First-principles data

HSE06 gives monoclinic Li₅NbO₅ in C2/m a high-frequency dielectric constant of 3.43, a RI of 1.85, a n_max − n_min of 0.082, a normal-incidence reflectance below the band gap of 0.089 and a clamped-ion polarisability of 11.3 Å³ per formula unit.